Computed values

According to PBEsol, Pd6GeSi2 (P-6) (remark: without LO-TO splitting) has a highest phonon wavenumber at q = 0 (without LO–TO splitting) of 370 cm^-1.
According to LDA, ZrPd2Au (I4/mmm) (at 20 GPa) has a V/N of 14.8 Å³/atom.
According to HSE12s, Mg2RuSn (P63/mmc) (same cell size and shape as Mg2RuGa) has an electronic density of states near the Fermi level (within about 0.2 eV) of 0.491 states/eV per atom.
At the HSE06 level, La2Pd2SnAs (P-6m2) (pressurized to 2 GPa) shows a theoretical band gap of 0.00 eV.
At the LDA level, RuCuGaAl (F-43m) shows a V/N of 12.8 Å³/atom.
According to vdW-DF3-opt2, MgCdZn4Se2Te4 (C222) has a V/N of 28.4 Å³/atom.
According to HSE06, YPb2 (P21/m) (remark: doubtful) has an electronic density of states near the Fermi level (within about 0.4 eV) of 0.469 states/eV per atom.
According to r2SCAN, Ga2SbS4 (I4/m) (biaxially strained by +2.4% in the (001) plane, cell otherwise fixed) (remark: without LO-TO splitting) has a highest phonon wavenumber at q = 0 (without LO–TO splitting) of 390 cm^-1.
At the HSE06 level, Ti4LiAg (P4/mmm) shows an electronic density of states near the Fermi level (within about 0.2 eV) of 0.373 states/eV per atom.
At the r2SCAN level, PbSi2CGe2 (P3m1) (+3% (11-20) biaxial strain) shows an electronic density of states near the Fermi level (within about 0.2 eV) of 0.063 states/eV per atom, a ΔE vs. the undeformed cell of 20.39 meV/atom and an average in-plane normal stress (+ tensile, − compressive) of 5.058 GPa.
According to RS-DDH, AlSnTe3 (P-31m) (+2% biaxial strain in the (0001) plane) has a theoretical band gap of 0.65 eV.
At the r2SCAN+D4+SOC level, La4S4TeSe (C2/m) shows a me* of 0.73 m_e.
At the GW (G₀W₀@PBEsol) level, Mg5SSeTe3 (R3m) (uniaxial [0001] strain of +1.6%) shows a theoretical band gap of 2.71 eV.
At the HSE03+SOC level, TiCuZnAl (F-43m) shows a V/N of 14.3 Å³/atom.
According to PBEsol, Li2BaMg2Ga2 (R-3m) has an electronic density of states near the Fermi level (within about 0.2 eV) of 0.693 states/eV per atom, a Voigt–Reuss–Hill shear modulus of 17.61 GPa, an aggregate Young's modulus Y (VRH) of 44.54 GPa, a c11 of 60.74 GPa, a c12 of 20.41 GPa and a c13 of 14.00 GPa.
At the r2SCAN level, InGa4N2As3 (R3m) (pressurized to 3 GPa) shows a lowest q = 0 optical phonon frequency ν_opt (minus sign if imaginary) of 33.23 cm^-1.